First-principles data

Formula & Symmetry & Case & Theory & Remark & Result \\
\hline
GeNi$_{4}$TiZn$_{2}$ & #123 & 100% unlike-species pairs, P4/mmm ordering & HSE06 & - & density of states within about 0.4 eV of the Fermi level 0.423 states/eV per atom \\
CaO$_{6}$SeZr & #149 & cell parameters taken from CaZrTeO$_{6}$ & r2SCAN & - & mean distance to the nearest neighbour 1.937 Å; mean distance from the Se site to its 6 nearest neighbours 1.831 Å \\
Pb2ZrSnO6 & P4/mmm & - & WC & - & volume 14.1 Å³/atom \\
CePtSi & #194 & - & SevenNet-0 (machine-learned potential) & - & formation energy -1.13 eV/atom \\
S$_{3}$Sb$_{2}$ & - & two-dimensional crystal, uniaxial ε = -0.8% along the shortest lattice translation & HSE06@PBE & - & calculated smallest direct gap 2.243 eV \\
Mo$_{4}$SeTe$_{7}$ & #8 & (100)-plane biaxial strain: -1.2% & r2SCAN+rVV10 & - & energy relative to the unstrained cell 3.924 meV/atom; mean in-plane stress, positive in tension -2.005 GPa \\
HgMgS$_{2}$ & #26 & - & PBEsol & - & bulk modulus 58 GPa \\
AgLi$_{2}$S$_{3}$SeTa & #1 & - & PBEsol & - & energy relative to the Cm order with 100% unlike pairs 210.0 meV/atom \\
O$_{6}$Sn$_{2}$Zr & #162 & - & PBEsol & - & shear modulus (Hill average) 94.94 GPa; Young's modulus (Hill average) 244.7 GPa; elastic constant C11 337.1 GPa; elastic constant C12 155.9 GPa; elastic constant C13 142.3 GPa \\
DyO$_{2}$Rb & #166 & - & r2SCAN & - & formation energy -2.88 eV/atom \\
GaIn4P2As3 & R3m & - & SCAN+rVV10 & doubtful: the gap is so narrow that the bands may be crossed or inverted & calculated smallest direct gap 0.115 eV \\
CrMoRu$_{6}$ & #187 & +3% axial strain along [11$\bar{2}$0] at fixed cross-section & PBEsol & - & density of states within about 0.2 eV of the Fermi level 1.103 states/eV per atom; energy relative to the unstrained cell 19.32 meV/atom; uniaxial stress, positive in tension 14.51 GPa \\